Calculated properties

Ag4Ca2Ba2AsP3 in Cm was studied in HSE06 (remark: doubtful: it includes the strain energy of another functional's geometry), where its mixing energy relative to BaCaAg2As2 and BaCaAg2P2 in the P-3m1 structure equals 2.191 meV atom⁻¹.